α-cristobalite SiO2(101) with 4.9 single silanols per nm², etch step (*CH2)SiF3 + HF(g) + NH3(g) → *CH3 + NH3(g) + SiF4(g) (HF breaking the last Si-C back bond, with NH3 as the proton's relay), 1.63 nm² cell by rev-vdW-DF2//r2SCAN+rVV10 (remark: not checked against measurements; a proton is already shared or passed in the adsorbed state) → co-adsorption energy of both molecules before reaction (negative if bound) -1.62 eV
β-Si3N4(0001) with surface group densities of 6.0 nm⁻² for NH2 and 6.0 nm⁻² for NH, etch step (*N)2(*NH)ZrF + HF(g) + H2O(g) → (*N)2ZrF2···*NH2 + H2O(g) (HF adding across the Zr-N back bond (to *NH), with H2O as the proton's relay; Zr in place of the reacting Si atom; the site also has a dative bond to *NH), 1.50 nm² cell by rev-vdW-DF2//r2SCAN+rVV10 (remark: not checked against measurements; a proton is already shared or passed in the adsorbed state) → co-adsorption energy of both molecules before reaction (negative if bound) -1.40 eV